Nb5Sn [Cmmm], (100) surface, 4.6 Å film by HSE03 => calculated bandgap 0.0 eV
Sr4Al3Ga3 [Amm2] by r2SCAN+SOC => electronic DOS in a window of about ±0.4 eV centered on the Fermi energy 0.552 states/eV per atom
V3Ru3Ga2 [R3m], (11-20) surface, 10.5 Å film by DFT-HSE06 => calculated bandgap 0.0 eV
YSc$_{3}$CNS$_{2}$ [C2/m, #12] by PET-OMat-S (machine-learned potential) => G$_{H}$ 84.74 GPa, Hill Young's modulus E$_{H}$ 206.3 GPa, maximum zone-centre vibrational frequency of the computational cell 560.6 1/cm, energy of mixing ΔE$_{mix}$ (reference states: Y$_{4}$CNS$_{2}$ and Sc$_{4}$CNS$_{2}$, both in space group P2/m) 35.92 meV per atom, ν$_{VRH}$ 0.217, polycrystalline longitudinal sound velocity 7.547 km s⁻¹